Computed values

Crystal, Space group, System, Functional, Result
Pd11Se10, P4/mmm, -, PBEsol, formation enthalpy -0.3 eV per atom
CaTi2Nb4N10, Cm, compare: mixture, LDA, DFT-LDA atomic volume 11.67 Å³/atom; LDA formation energy -1.392 eV per atom
Ta2WO3, P4/mmm, (210) surface, r²SCAN, surface energy per unit area 1.8 J/m^2
BaGe2Se5, Fd-3m, -, r2SCAN+rVV10, volume per atom 30 Å³/atom